{"compound": "SrZrO3 perovskite with 2 Sc on Zr sites and 1 oxygen vacancy per 8 f.u.", "system": "min-energy config. found, stress = 0, SG Pm, axes a_pc ≤ b_pc ≤ c_pc", "method": "LDA", "remark": "not checked against measurements; includes local shifts around the defects", "avg. Zr polar shift ∥ a [angstrom]": 0.000, "average b-axis polar displacement of zirconium atoms [angstrom]": 0.022, "average polar displacement of Zr along c [angstrom]": 0.017, "P_ion (formal charges) [μC cm⁻²]": 2.4}